First-principles data

magnesium oxide (MgO) [Fm$\bar{3}$m], complex of a Na atom occupying a Mg lattice site and a Li atom occupying a Mg lattice site, charge 0, spin 1, about C2v symmetry, nucleus: Na with 6 O at 2.20 to 2.27 Å, part of the defect, 2.27 Å from the atom with the most spin by DD-PBE0 on HSE06 geometries (remark: HSE06, which gave the structure, may spread the hole too far) → C$_Q$(²³Na) -3.31 MHz, N↑ − N↓ in the atom's Voronoi cell 0.005 electrons
the gas-phase protolysis SiF4 + (CH3)2NNH2 → SiF3NHN(CH3)2 + HF by transition-state theory with Eckart tunneling on PBE0-D3(BJ)//ωB97X-D3(BJ) (remark: the same calculation in ωB97M-V missed its lab check on rates) → log10 k$_{HPL}$ at 100 °C (k in cm³/molecule/s) -27.8, log10 k$_{HPL}$ at 200 °C (k in cm³/molecule/s) -25.0, log10 k$_{HPL}$ at 300 °C (k in cm³/molecule/s) -23.1, log10 k$_{HPL}$ at 400 °C (k in cm³/molecule/s) -21.8